First-principles data

When orthorhombic KGaSnO4 in Pmmn, No. 59 is calculated with DFT-r2SCAN, the heat of formation is -1.95 eV atom⁻¹. When SrPdSn3 in I4mm is calculated with DFT-r2SCAN, the heat of formation is -0.59 eV atom⁻¹. We ran DFT-r2SCAN on trigonal Cs8Hf4SbF21 in P3m1, No. 156 and found that its heat of formation is -3.45 eV atom⁻¹. We ran DFT-r2SCAN on orthorhombic Cs2RbAgTe2 in Cmcm, No. 63 and found that its heat of formation is -0.96 eV atom⁻¹. We ran r²SCAN+rVV10 on Cs3Cu3Sb2 in R-3m and found that its heat of formation is -0.28 eV atom⁻¹. We ran HSE06+D3 on orthorhombic LiBaBi in Pnma, No. 62 and found that its heat of formation is -1.07 eV atom⁻¹. When tetragonal LaIr2GeSi in I4mm, No. 107 is calculated with DFT-r2SCAN, the heat of formation is -0.99 eV atom⁻¹. We ran DFT-r2SCAN on tetragonal CsIr2As2 in I4/mmm, No. 139 and found that its heat of formation is -0.57 eV atom⁻¹. We ran DFT-r2SCAN on cubic Mg2RhPd in Fm-3m, No. 225 and found that its heat of formation is -0.63 eV atom⁻¹. When MoB4 in R-3m is calculated with DFT-r2SCAN, the heat of formation is -0.22 eV atom⁻¹. We ran r²SCAN+rVV10 on tetragonal Sr2AgO2I2 in I4/mmm, No. 139 and found that its heat of formation is -1.86 eV atom⁻¹. We ran DFT-r2SCAN on hexagonal AgNbSe2 in P6_3/mmc, No. 194 and found that its heat of formation is -0.64 eV atom⁻¹.